Computed values

Formula, Case, Theory, Remark, Fraction of carriers in layer 1 from the bottom at a hole density of 3×10¹³ cm⁻², Fraction of carriers in layer 2 from the bottom at a hole density of 3×10¹³ cm⁻², Fraction of carriers in layer 3 from the bottom at a hole density of 3×10¹³ cm⁻², Fraction of carriers in layer 1 from the bottom at a hole density of 1×10¹³ cm⁻², Fraction of carriers in layer 2 from the bottom at a hole density of 1×10¹³ cm⁻², Fraction of carriers in layer 3 from the bottom at a hole density of 1×10¹³ cm⁻²
3-layer stack of H-MoTe2 in AbA BcB AbA stacking, "sites lettered from the bottom, anions in capitals, doped by two symmetric gates, carriers at 300 K, atoms held fixed", LDA, not checked against measurements, 0.25, 0.51, 0.25, 0.23, 0.55, 0.23